Task: estimate the G₀W₀@r²SCAN result for TiTa2S6 (space group P-31m) (start: r²SCAN).
Answer: G0W0 electron lifetime at 2 eV 2.1 fs, electron λ_inel (2 eV, G₀W₀) 0.4 nm, inelastic lifetime τ of 2 eV holes in the G0W0 approximation 8.2 fs, inelastic scattering length of holes at 2 eV in the G0W0 approximation 3.9 nm and electron λ_inel (5 eV, G₀W₀) 0.7 nm

Q: What does vdW-DF-cx give for Sb2Te5 (space group R-3m)?
A: The mean atomic volume is 30.5 Å³ per atom.

Q: What does r²SCAN+rVV10 give for Na4ZnP2 (space group R-3m)?
A: The formation energy per atom is -0.49 eV/atom.

Task: estimate the r²SCAN+U result for a (010)-oriented surface of La4Cu2O9 (space group Pbcn).
Answer: IP 5.31 eV

Q: What does GGA-PBEsol give for Nb2Ge (space group P4/nmm)?
A: The magnetization M is 0.00 μ_B/atom.

Q: What does r2SCAN meta-GGA give for a (10-11)-oriented surface of W5B2C4 (space group P6_3/mmc)?
A: The surface formation energy is 3.81 J/m^2.

Q: What does r²SCAN+U give for PtWO4 (space group P-1)?
A: The D_calc is 9.53 g/cc.

Q: What does GGA-PBEsol give for Li2AuSn (space group F-43m)?
A: The D_calc is 8.20 g/cc and the electronic DOS g(EF) is 0.25 per eV per atom.

Q: What does r²SCAN+DMFT at 600 K with a fixed double counting, paramagnetic, with an assumed rate for phonons give for Mg2Fe3GeSi2N8 (space group P1)?
A: The electrical resistivity at 600 K from dynamical mean-field theory is 4840 micro-ohm cm and the DMFT thermopower in the paramagnetic state at 600 K is 19 μV K⁻¹.

Task: estimate the r2SCAN meta-GGA result for a (111)-oriented surface of Nb3W (space group Pmma).
Answer: surface formation energy 2.74 J/m^2

Task: estimate the r²SCAN, from the optical spectrum result for Si13C12N (space group R3).
Answer: plasma frequency of the conduction electrons 2.96 eV

Q: What does DD-r²SCANH with spin-orbit coupling give for GaSiAsSe (space group P-6m2)?
A: The theoretical band gap is 1.21 eV.

Q: What does r2SCAN meta-GGA give for Ti3BeB5 (space group Pmma)?
A: The formation energy per atom is -0.94 eV/atom.

Q: What does r2SCAN meta-GGA give for Li4NiGa2 (space group R-3m)?
A: The magnetization M is 0.00 μ_B/atom.

Q: What does r2SCAN meta-GGA give for Sc3RuC4 (space group C2/m)?
A: The D_calc is 5.11 g/cc, the formation energy with respect to competing phases is -95 meV/atom, the cohesive energy is 6.69 eV/atom and the electronic DOS g(EF) is 0.23 per eV per atom.

Task: estimate the GGA-PBEsol result for Zr3BeB5 (space group P-62m).
Answer: smallest principal value of the phonon-limited resistivity tensor at 300 K 7.49 micro-ohm cm, resistivity anisotropy ρ_max/ρ_min 1.48, Ziman resistivity ρe-ph at T = 77 K 0.44 micro-ohm cm, temperature coefficient of resistivity (TCR) due to electron-phonon scattering at 300 K 0.508 % per K, Drude scattering time τ at 300 K 27.2 fs and Drude plasma frequency ωp from PBEsol 4.63 eV